Calculated properties

formula	space group	functional	energy of mixing from Sr2TiO4 and Sr2HfO4 in the I4/mmm structure [meV/atom]
TiHfSr4O8	Cmmm	HSE06 hybrid DFT	3.370